Task: estimate the PBEsol result for Ru2TaTi(110) surface (space group #123) (6.5 Å film) (remark: doubtful).
Answer: density of states N(E) averaged over approximately E_F ± 0.2 eV 0.789 states/eV per atom

Task: estimate the PBEsol result for Sc3B5As8 (space group #6).
Answer: calculated electronic band gap 0.00 eV

Q: What does r²SCAN give for B2 AuLu(110) surface (12.3 Å film)?
A: The workfunction is 3.62 eV.

Q: What does PBE give for a neutral Cu-on-Te antisite (Cu_Te) in pyrite CuTe2 (24-atom cell)?
A: The density of states N(E) averaged over approximately E_F ± 0.4 eV is 0.541 states/eV per atom.

Q: What does PBEsol give for cubic LaH3(110) surface (9.7 Å film)?
A: The ionisation energy is 2.31 eV.

Task: estimate the SevenNet-l3i5+D3(BJ) (machine-learned potential) result for a two-dimensional crystal of MoWSe3Te (space group #12) (1 layer).
Answer: cleaving energy 0.57 J/m²

Q: What does PBE+rVV10L give for NiPdGe2 (space group #31)?
A: The density of states N(E) averaged over approximately E_F ± 0.4 eV is 0.337 states/eV per atom.

Q: What does PW91 give for a N-on-O substitution (N_O) in NiCO3 (space group #167) (16.7% N) (remark: not the ground state)?
A: The total spin moment per cell is 3 μB and the largest local spin magnetic moment μ_spin is 1.315 μB.